Computed values

r²SCAN run on Ti at the coincidence interface of Cu(111) with Si-terminated 3C-SiC(111), one solute atom per 0.72 nm², matched at 13:9 surface cells, rotated by 13.9°, SiC strained by -1.4% and -1.4% (remark: this method missed its lab check; an idealized interface, with no sites tried inside the SiC; the conductor would break within itself first; includes a transfer of charge that parted faces wouldn't have) finished: Rice-Wang change in the work of separation per solute atom (negative if embrittling) (solute on the SiC fracture surface) = 0.64 eV, change in the work of separation per area (solute on the SiC fracture surface) = 0.14 J/m²
optB88-vdW//rev-vdW-DF2 run on transfer of C6H6 from adsorbed Ru(C6H6) to the Ru(0001) surface, leaving a Ru adatom (remark: this method puts whole depositions too far uphill) finished: reaction energy (each species adsorbed separately) = -0.25 eV
DD-PBE0 on HSE06 geometries run on Si, vanadium in an interstitial position, charge 0, spin 5/2, about Td symmetry, nucleus: Si with 4 Si at 2.35 to 2.36 Å, 8.18 Å from the atom with the most spin, mean of 12 alike (remark: the ground state is unsure) finished: net spin on the atom (in its Voronoi cell) = 0.007 electrons
r2SCAN + Boltzmann transport run on D513 Cu2Al3(11-20) under a thin melt-quenched SiO2 layer, layer loading 38 atoms per square nanometre, mean of 2 model structures, 142 Å² cell in plane (remark: this method missed its lab check on pure metals; a learned potential made the layer; a wider cell would probably scatter more) finished: diffuseness 1 - p of electron scattering (share of drift momentum lost, 0 if specular) = 0.836, added resistivity times thickness per surface of a thick film (averaged over current directions) = 23.75 μΩ cm nm, added resistivity times thickness per surface of a thick film (current along [0001]) = 29.35 μΩ cm nm, added resistivity times thickness per surface of a thick film (current along [1-100]) = 18.10 μΩ cm nm
ωB97M-V//ωB97X-D3(BJ) run on dissociative electron attachment to gas-phase RhF(CO)3 producing RhF(CO)2⁻ and CO (remark: not checked against measurements) finished: thermochemical threshold energy at 0 K = -0.67 eV
HSE06 (partly with r2SCAN force constants) + T-matrix and Boltzmann transport run on GaSb, Te_Sb, 1E20 defects/cc, defect charge +1, free-carrier scattering off (remark: the same calculation in r2SCAN missed its lab check on dopants that give free carriers; the defect's scattering is probably a little low) finished: lattice thermal conductivity at 300 K (with only the defect's force-constant change) = 36.5 W/(m K)
RPBE//rev-vdW-DF2 run on Al(C2H5)3Cl* + NiCl* -> Al(C2H5)2Cl* + Ni(C2H5)Cl* on Al/Ni-terminated NiAl (110) (remark: only an estimate, as no saddle converged; the top lies below the separated reactants or products) finished: activation barrier from the separately adsorbed reactants = -0.09 eV
r2SCAN+rVV10 run on Al(100) surface carrying 12.6 adsorbed fluorine atoms per nm², with no termination before adsorption, removal of one surface atom as AlF3(g), cell area 1.27 nm² (remark: not checked against measurements; a rebuilt layer, which a real surface needn't reach; an upper bound) finished: removal energy (at the easiest site found, with any ligands taken from the surface) = 4.17 eV